DFT results

As measured, Br4CrRb2 (phase not stated) has a Curie-Weiss temperature of -82 K. When Br4CrRb2 (Cmce) is calculated with r2SCAN+rVV10 fit to orders, the spin-wave bandwidth (total-energy mapping method) is 161 meV and the Curie-Weiss temperature from energy mapping is 624 K.
When PbYb2Zn (Fm-3m) (spin polarization neglected) is calculated with r²SCAN, the atomic volume is 25.7 Å3/atom.